Task: estimate the r2SCAN-D4//ωB97X-D3(BJ) result for the gas-phase dissociation InCl(NEt2) → InCl + NEt2 (remark: not checked against measurements).
Answer: BDE at 0 K 0.58 eV

Task: estimate the PBE0-D3(BJ)//ωB97X-D3(BJ) result for the gas-phase dissociation AlCl2(OSiMe3) → AlCl2 + OSiMe3 (remark: not checked against measurements).
Answer: BDE at 0 K 5.44 eV

Q: What does B2GP-PLYP-D3(BJ)//ωB97X-D3(BJ) give for the gas-phase dissociation GeCl2(OMe) → GeCl(OMe) + Cl (remark: not checked against measurements)?
A: The BDE at 0 K is 1.80 eV.

Q: What does ωB97M-V//ωB97X-D3(BJ) give for the gas-phase dissociation BMeBr → BBr + CH3 (remark: not checked against measurements)?
A: The BDE at 0 K is 2.80 eV.

Q: What does B2GP-PLYP-D3(BJ)//ωB97X-D3(BJ) give for the gas-phase dissociation Mo(CO)(PMe3) → Mo(PMe3) + CO (remark: not checked against measurements; spin-contaminated; a ground state's spin is unsure)?
A: The BDE at 0 K is 1.95 eV.

Task: estimate the r2SCAN-D4//ωB97X-D3(BJ) result for the gas-phase dissociation SiMe(NC4H8) → Si(NC4H8) + CH3 (ligand: pyrrolidino) (remark: not checked against measurements).
Answer: BDE at 0 K 2.84 eV

Task: estimate the ωB97M-V//ωB97X-D3(BJ) result for the gas-phase dissociation AlMe(NH2)2 → AlMe(NH2) + NH2 (remark: not checked against measurements).
Answer: BDE at 0 K 4.71 eV

Task: estimate the ωB97M-V//ωB97X-D3(BJ) result for the gas-phase dissociation Ga(C5Me5)Me2 → GaMe2 + C5Me5 (remark: not checked against measurements).
Answer: BDE at 0 K 2.68 eV

Task: estimate the r2SCAN-D4//ωB97X-D3(BJ) result for the gas-phase dissociation GeFBr3 → GeFBr2 + Br (remark: not checked against measurements).
Answer: BDE at 0 K 3.11 eV

Task: estimate the r2SCAN-D4//ωB97X-D3(BJ) result for the gas-phase dissociation SbCl2(OMe) → SbCl(OMe) + Cl (remark: not checked against measurements).
Answer: BDE at 0 K 3.58 eV

Task: estimate the ωB97M-V//ωB97X-D3(BJ) result for the gas-phase dissociation CoEt(CO)3 → CoEt(CO)2 + CO (remark: not checked against measurements).
Answer: BDE at 0 K 0.94 eV

Q: What does r2SCAN-D4//ωB97X-D3(BJ) give for the gas-phase dissociation Te(OEt)2 → Te(OEt) + OEt (remark: not checked against measurements; a structure keeps a stray imaginary mode)?
A: The BDE at 0 K is 2.16 eV.